Calculated properties

[r2SCAN] monoclinic La3NiAu [C2/m]: field gradient Vzz (Ni) = -7.72 ×10²¹ V/m², field gradient's asymmetry (Ni) = 0.71, quadrupole coupling size (Ni) = 30.2 MHz, highest NQR line (Ni) = 16.3 MHz
[r2SCAN] CaY2Mg [P4/mmm]: reflectance (450 nm) = 56 %, reflectance (550 nm) = 57 %, reflectance (633 nm) = 60 %, reflectance (650 nm) = 60 %
[r2SCAN] BaCaAg3 [Cmcm]: shear modulus = 15.7 GPa, Young's modulus = 41.4 GPa, Poisson ratio = 0.31, density = 5.83 g/cm³, hydrostatic bulk modulus = 35.5 GPa, universal anisotropy index = 0.38
[HSE06] monoclinic In(SeH)Se [Pc]: calculated least direct gap = 1.50 eV, calculated band gap with spin-orbit coupling = 1.49 eV
[r2SCAN] rhombohedral Y8CP3Se4 [R-3m]: mean Bader charge (Y) = 1.80 e, mean Bader charge (C) = -2.37 e, mean Bader charge (P) = -2.03 e, mean Bader charge (Se) = -1.49 e
[r2SCAN] trigonal Zr3TiC2Se2 [P3m1]: interband ε2 (3 eV) = 8.7, interband ε2 (5 eV) = 11
[r2SCAN] monoclinic LaYSc2S4 [P2/m]: states at the Fermi level = 0.50 per eV per atom
[r2SCAN] ZrCuGe2 [P4/nmm]: resistivity times mean free path along worst axis = 22.1 ×10⁻¹⁶ Ω m²